First-principles data

[r²SCAN+rVV10] non-crystalline 67.4ZnO–21.8MgO–3.6Ga2O3–7.3WO3 (mol%) (remark: a learned potential made the glass): gravimetric density = 5.344 g/cm3, tensile modulus = 95.7 GPa, mean number of nearest neighbours around a cation = 4.39, mean bond length = 1.975 Å, E_form = -1.93 eV atom⁻¹
[a learned potential] non-crystalline As33Sb18S49: specific mass = 3.686 g/cm3, number of atoms per unit volume = 35.60 atoms/nm³, average number of nearest neighbors per atom = 2.528
[a learned potential] amorphous Si20Se60Te20: specific mass = 3.881 g/cm3, number of atoms per unit volume = 29.77 atoms/nm³, average number of nearest neighbors per atom = 2.426
[r²SCAN+rVV10] amorphous Sn51Zn18In17Ga14 oxide (remark: a learned potential made the glass): gravimetric density = 6.372 g/cm3, tensile modulus = 117 GPa, mean number of nearest neighbours around a cation = 5.41, mean bond length = 2.054 Å, E_form = -1.76 eV atom⁻¹
[r2SCAN meta-GGA] a-Fe67Ta19Ni14 (remark: a learned potential made the glass): gravimetric density = 10.32 g/cm3, average number of nearest neighbors per atom = 12.6, mean bond length = 2.643 Å, E_form = 0.0902 eV atom⁻¹
[r²SCAN+rVV10] amorphous Sb38Ge24Se38 (remark: a learned potential made the glass): gravimetric density = 5.320 g/cm3, tensile modulus = 28.8 GPa, average number of nearest neighbors per atom = 2.95, mean bond length = 2.632 Å, E_form = -0.0539 eV atom⁻¹
[r²SCAN+rVV10] amorphous As38Ge25Te37 (remark: a learned potential made the glass): gravimetric density = 5.201 g/cm3, tensile modulus = 27.5 GPa, average number of nearest neighbors per atom = 2.89, mean bond length = 2.583 Å, E_form = 0.0867 eV atom⁻¹
[r2SCAN meta-GGA] a-Zr54W28Al18 (remark: a learned potential made the glass): gravimetric density = 8.830 g/cm3, average number of nearest neighbors per atom = 12.3, mean bond length = 3.047 Å, E_form = 0.0506 eV atom⁻¹
[r²SCAN+rVV10] non-crystalline 68.4SiO2–13.2Al2O3–10.5Na2O–7.9B2O3 (mol%) (remark: a learned potential made the glass): gravimetric density = 2.259 g/cm3, tensile modulus = 53.5 GPa, mean number of nearest neighbours around a cation = 4.10, mean bond length = 1.802 Å, E_form = -2.90 eV atom⁻¹
[r²SCAN+rVV10] non-crystalline 63Al2O3–31.9MgO–5La2O3 (mol%) (remark: a learned potential made the glass): gravimetric density = 3.386 g/cm3, tensile modulus = 143 GPa, mean number of nearest neighbours around a cation = 4.73, mean bond length = 1.912 Å, E_form = -3.22 eV atom⁻¹
[r²SCAN+rVV10] non-crystalline 65.3Ta2O5–34.7SrO (mol%) (remark: a learned potential made the glass): gravimetric density = 7.197 g/cm3, tensile modulus = 79.2 GPa, mean number of nearest neighbours around a cation = 6.08, mean bond length = 2.134 Å, E_form = -3.13 eV atom⁻¹
[r²SCAN+rVV10] non-crystalline Sb21As20In14Se45 (remark: a learned potential made the glass): gravimetric density = 5.342 g/cm3, tensile modulus = 26.9 GPa, average number of nearest neighbors per atom = 3.08, mean bond length = 2.656 Å, E_form = -0.221 eV atom⁻¹
[r²SCAN+rVV10] non-crystalline 70.1ZnO–9.6In2O3–16.9GeO2–3.4Ga2O3 (mol%) (remark: a learned potential made the glass): gravimetric density = 5.667 g/cm3, tensile modulus = 92.7 GPa, mean number of nearest neighbours around a cation = 4.53, mean bond length = 1.991 Å, E_form = -1.68 eV atom⁻¹
[r²SCAN+rVV10] amorphous Hf48Al25La16Ti11 oxide (remark: a learned potential made the glass): gravimetric density = 6.884 g/cm3, tensile modulus = 127 GPa, mean number of nearest neighbours around a cation = 5.89, mean bond length = 2.103 Å, E_form = -3.58 eV atom⁻¹
[r²SCAN+rVV10] non-crystalline 86.4SiO2–13.6B2O3 (mol%) (remark: a learned potential made the glass): gravimetric density = 2.165 g/cm3, tensile modulus = 59.4 GPa, mean number of nearest neighbours around a cation = 3.76, mean bond length = 1.573 Å, E_form = -2.87 eV atom⁻¹
[r2SCAN meta-GGA] a-Ni81B19 (remark: a learned potential made the glass): gravimetric density = 8.480 g/cm3, average number of nearest neighbors per atom = 11.9, mean bond length = 2.379 Å, E_form = -0.0373 eV atom⁻¹
[r2SCAN meta-GGA] a-Ti57Al30Ta13 (remark: a learned potential made the glass): gravimetric density = 5.772 g/cm3, average number of nearest neighbors per atom = 12.3, mean bond length = 2.886 Å, E_form = -0.108 eV atom⁻¹
[r²SCAN+rVV10] non-crystalline Si0.73Al0.27O0.525N0.893 (remark: a learned potential made the glass): gravimetric density = 2.982 g/cm3, tensile modulus = 202 GPa, mean number of nearest neighbours around a cation = 4.10, mean bond length = 1.754 Å, E_form = -1.77 eV atom⁻¹
[r²SCAN+rVV10] non-crystalline Ge32Te53S15 (remark: a learned potential made the glass): gravimetric density = 4.923 g/cm3, tensile modulus = 21.6 GPa, average number of nearest neighbors per atom = 2.68, mean bond length = 2.573 Å, E_form = -0.0153 eV atom⁻¹
[r²SCAN+rVV10] non-crystalline Al0.59Si0.22Zr0.19O1.532N0.115 (remark: a learned potential made the glass): gravimetric density = 3.536 g/cm3, tensile modulus = 139 GPa, mean number of nearest neighbours around a cation = 4.72, mean bond length = 1.862 Å, E_form = -3.07 eV atom⁻¹
[r²SCAN+rVV10] non-crystalline 85.7ZnO–14.3Al2O3 (mol%) (remark: a learned potential made the glass): gravimetric density = 4.854 g/cm3, tensile modulus = 92.1 GPa, mean number of nearest neighbours around a cation = 4.15, mean bond length = 1.932 Å, E_form = -2.03 eV atom⁻¹
[r²SCAN+rVV10] non-crystalline Ge35Te50Se15 (remark: a learned potential made the glass): gravimetric density = 5.204 g/cm3, tensile modulus = 22.7 GPa, average number of nearest neighbors per atom = 2.74, mean bond length = 2.606 Å, E_form = 0.00259 eV atom⁻¹
[r²SCAN+rVV10] non-crystalline 62Al2O3–25P2O5–13Na2O (mol%) (remark: a learned potential made the glass): gravimetric density = 2.711 g/cm3, tensile modulus = 81.9 GPa, mean number of nearest neighbours around a cation = 4.46, mean bond length = 1.841 Å, E_form = -2.92 eV atom⁻¹
[a learned potential] non-crystalline SiO1.106N0.596: specific mass = 2.604 g/cm3, number of atoms per unit volume = 78.29 atoms/nm³, mean cation co-ordination number = 3.998